crystal & symmetry & system & theory & remark & lowest optical phonon at the zone centre (negative if imaginary) [cm⁻¹] \\
\hline
Bi$_{2}$S$_{2}$Te & C2/m & +0.75% uniaxial strain parallel to [100] & rVV10 & doubtful: it relaxed to a cell whose proportions differ from the given one's by over 8% & 42.47 \\